Simulation summary

HSE predicts that a (100)-oriented surface of monoclinic FeNi4Al [C2/m] (11.4 Å thick film) has a calculated band gap of 0.00 eV.

PET-OMat-S+D3(BJ) (machine-learned potential) gives Al-site Be in delafossite copper aluminum oxide [R-3m] (substitution level 1/7) a substitution energy of 2.50 eV.

HSE06+D3(BJ) gives Al substituting for Ni in Ni2PTe2 [P63/mmc] (1 in 12) (remark: doubtful) a substitution energy of -0.09 eV.

vdW-DF-C09 gives a (100)-oriented surface of orthorhombic LiCaBi [Pnma] (11.5 Å thick film) an ionization energy of 3.08 eV.

HSE gives tetragonal ScTa3Ru4 [P4/mmm] a calculated band gap of 0.00 eV.

r²SCAN gives S substituting for O (site 3 of 6) in BaV3O8 [P21/m] (1 in 32) a substitution energy of 3.91 eV.

SevenNet-0 (machine-learned potential) gives La6PtZn5 [Cmmm] (remark: without LO-TO splitting) a top optical phonon of 127 cm-1.

GGA-PBEsol gives a (11-20)-oriented surface of rhombohedral LaAgSeTe [R-3m] (7.1 Å thick film) a surface energy of 0.47 J/m2.

HSE predicts that Al substituting for Fe in cubic perovskite SrFeO3 [Pm-3m] (1 in 8) (remark: doubtful) has a substitution energy of -2.87 eV.

HSE06+D3 predicts that a two-dimensional (2D) nanosheet of rhombohedral Ca2SCl2 [R-3m] (thickness 1 layer) has a calculated band gap of 4.94 eV.

BEEF-vdW predicts that La substituting for Y in Y2PtCu4Ga3 [P-4m2] (1 in 8) (remark: doubtful: it includes the strain energy of another functional's geometry) has a substitution energy of 0.00 eV.

HSE gives monoclinic strontium orthosilicate [P2_1/m] a lattice constant a of 5.559 Å, a lattice constant b of 5.739 Å, a lattice constant c of 6.923 Å, a density of 4.246 g/cm³, a mean distance to the nearest neighbour of 1.880 Å and a β of the conventional cell of 108.8 °. As measured, Sr2SiO4 (orthorhombic, Pnma) has a density of 4.5 g/cm³ (298 K).